Simulation summary

compound; symmetry; case; theory; remark; result
half-Heusler BiNiZr; -; cell and coordinates from the r²SCAN meta-GGA; LAK; -; ρ₀λ figure of merit in the constant-mean-free-path approximation 12.9 ×10⁻¹⁶ Ω m²
*Al(N(CH3)2)3 + *Ti(CH3)Cl3 → *Al(N(CH3)2)3Cl + *Ti(CH3)Cl2 step over the Al-terminated γ-TiAl (110) facet; -; -; harmonic transition-state theory on rev-vdW-DF2; this method missed its lab check on barriers; "log10 of the forward rate constant in site⁻¹ s⁻¹ at 200 °C and unit coverages 0.7; log10 of the forward rate constant in site⁻¹ s⁻¹ at 300 °C and unit coverages 2.9; log10 of the forward rate constant in site⁻¹ s⁻¹ at 400 °C and unit coverages 4.4; log10(k_rev/s⁻¹) at 300 °C, per site at unit coverages 6.8"
stack of α-In2Se3-type Ga2Se3 (fourfold side down), α-In2Se3-type Ga2Se3 (fourfold side up) and α-In2Se3-type Ga2Se3 (fourfold side down) (bottom to top) in AbBcA BcAaB AbBcA stacking; -; stacking listed bottom to top, anions in uppercase; optB86b-vdW; not checked against measurements; "Δz between the facing atomic planes of layers 1 and 2 (bottom layer = 1) 3.035 Å; Δz between the facing atomic planes of layers 2 and 3 (bottom layer = 1) 3.248 Å"
the gas-phase reaction Al(tBu)3 → Al(tBu)2 + tBu; -; -; a collision-limit estimate on r2SCAN-D4//PBE0-D3(BJ); not checked against measurements; "upper limit of log10 k∞ (k∞ in s⁻¹) at 200 °C -5.2; upper limit of log10 k∞ (k∞ in s⁻¹) at 300 °C -0.6; upper limit of log10 k∞ (k∞ in s⁻¹) at 400 °C 2.6"
IGZO; P2/m; complex formed by an In vacancy and N on the O site, Ga and Zn ordered in rows, charge 0, spin 1, on the In site with 6 O at a mean 2.19 Å and the O site with 1 Ga and 3 In at a mean 2.15 Å, about C1 symmetry, nucleus: In with 5 O at 2.09 to 2.26 Å and 1 N at 2.45 Å, 2.45 Å from the atom with the most spin; HSE06; -; "¹¹⁵In nuclear quadrupole coupling constant 216 MHz; quadrupole asymmetry parameter 0.47; local spin population from Voronoi analysis 0.034 electrons; s-orbital spin population in the atom's PAW sphere 0.008 electrons; local p-channel spin population (PAW-sphere projection) 0.014 electrons; Nd↑ − Nd↓ in the atom's PAW sphere 0.009 electrons"
a-Al2O3 slab with 7.2 surface OH per nm²; -; "reaction O-H* + MoOF4 → O-MoOF3* + HF at a full inhibitor layer of (dimethylamino)trimethylsilane (bound by SiMe3(NMe2) + H* → SiC3H9* + C2H7N; 2.7 per nm²), surface cell area 1.11 nm², p = 10 Pa"; transition-state theory on optB88-vdW//r2SCAN+rVV10; "not checked against measurements; one patch of a glass that a learned potential made; the slab has a lower form; with estimated vibrations"; "kB T² d ln k/dT for the reaction from the adsorbed state at 400 °C 0.91 eV; log10 of the surface reaction rate constant relative to the adsorbed state, k in s⁻¹, T = 400 °C 6.5; common logarithm of the rate coefficient for the reverse process (per second) at 400 °C 9.0; Arrhenius activation energy for desorption of the gaseous product at 400 °C 0.24 eV; log10 k in s⁻¹ for the product desorption step at 400 °C 12.4; log10 γ (γ = reaction probability per collision) at 400 °C -5.5"
the aqueous oxidation of the Si-Si bond of Si(SiH3)2(OH)-SiH3 (a cluster model of silicon) by HO2⁻; -; 6 further explicit waters, etchant at 1 mol/L, multistep oxidation; LC-ωPBE-D3(BJ)/SMD//B3LYP-D4; "this method missed its lab check; the change with temperature is unreliable"; log10 of the reaction rate per bond in 1/s from the Eyring equation at 80 °C with 1 M etchant 6.0
the aqueous reaction Si(CH3)4 + HF → CH4 + SiF(CH3)3; -; undissociated molecules at 1 mol/L in pure water, no explicit solvent; ωB97M-V/SMD//B3LYP-D4; "checked against only a few measurements; the continuum hydrates HF too weakly"; "ΔrG(25 °C) -144.8 kJ mol⁻¹; electronic energy difference ΔEel (products minus reactants) -142.5 kJ mol⁻¹"
V_O with NH added, near the amorphous HfO2/amorphous In2O3 interface; -; d_int = 6.5 Å (in a-In2O3, from interface #1); HSE06; "one site in one model; the passivant doesn't stay bonded at the defect; not checked against measurements"; E_bind (>0 = bound) relative to free NH•, charge +1 before and after 3.54 eV
CH2CHCCH2(ads) → CH2CCHCH(ads) + H(ads) on the Ir(111) surface; -; -; RPBE//rev-vdW-DF2; -; forward barrier Ea,fwd, referenced to the adsorbed reactant 0.72 eV
amorphous ternary oxide containing indium and zinc in a mole ratio of 1 to 3; -; "O atom (bonded to 2 In and 1 Zn; to 2 In and 2 Zn without the defect; 2.44 Å from the defect) at an O vacancy holding two H (charge +2; as one H on metal and a hydroxyl; the missing O was bonded to 2 In and 2 Zn; nearest metals Zn at 1.8 Å, Zn at 2.3 Å, In at 2.5 Å, In at 2.6 Å and Zn at 2.8 Å)"; r²SCAN; "not checked against measurements; a learned potential made the glass; without the cell's charged background, about 0.2 eV higher per unit of positive charge; with the core hole its sign may differ"; "initial-state ΔBE(O 1s) vs. the O mean in the defect-free film -0.09 eV; initial-state O 1s core-level binding energy shift relative to the same atom in the defect-free structure -0.18 eV"
solid Al(tBu)3; -; molecular crystal, SG P21/c, 8 f.u./primitive cell, disordered structure treated as ordered; r2SCAN-D4//rev-vdW-DF2; the same calculation in rev-vdW-DF2 missed its lab check on differences between like compounds; "electronic sublimation energy (no vibrational corrections) 86.5 kJ mol⁻¹; approximate solid-to-gas enthalpy change at 298 K (static energy change − 2RT) 81.5 kJ mol⁻¹; D4 dispersion correction to the static sublimation energy 54.5 kJ mol⁻¹"
amorphous In-Ga-Zn oxide (In:Ga:Zn = 5:1:3); -; O atom (neighbours Zn at 1.96 Å (which has 4 O), Zn at 2.02 Å (5 O), In at 2.13 Å (6 O), In at 2.16 Å (6 O)), defect-free, quenched sample 2, 1 eV broadening, energy scale calibrated to ZnO's measured peak; r2SCAN with half a core hole; "such values missed their lab check; a learned potential made the glass"; "oxygen K-edge photoabsorption onset (defined by σ reaching 0.25 Mb) 531.80 eV; O K-edge XAS centroid (528–548 eV) 538.74 eV; oxygen K-shell absorption peak energy Ep (only peak) 537.6 eV"
reaction MoH2F2⁺(g, rearranged) → MoHF2⁺(g) + H(g); -; -; ωB97M-V//ωB97X-D3(BJ); not checked against measurements; energy of dissociation at 0 K 2.73 eV
hafnium oxide; P42/nmc; H on the O site; r²SCAN; this charge state isn't settled; QTAIM charge of the H atom with the defect in the -5 charge state -0.60 e
interstitial O near the interface of amorphous SiO2 on amorphous InGaZnO4 (model 2); -; 1.1 Å into the amorphous InGaZnO4 from interface 2, bonded to 2 In + 1 Zn at charge +2, bonded to 2 In + 1 Zn at charge -2; TASK; "one site in one model; the glass itself may hold the carrier; the defect moves or rebonds away from this site; not converged with the cell's size; the same calculation in HSE06 missed its lab check"; E(0/-2) − EV, with EV of amorphous InGaZnO4 0.79 eV